DFT results

Within r2SCAN, an orthorhombic Hf₃ZnO(150) slab in Cmcm, no. 63 is found to have an E_surf of 1.83 J/m2.

Within r2SCAN, a rhombohedral calcium titanium trioxide(01-18) slab in R-3c, no. 167 is found to have an E_surf of 1.23 J/m2.

Within r2SCAN, the (211) surface of La2CoMnO6 in C2/m is found to have an E_surf of 1.22 J/m2.

an orthorhombic Hf₃AlN(011) slab in Cmcm, no. 63 was studied in r2SCAN, where its E_surf equals 2.14 J/m2.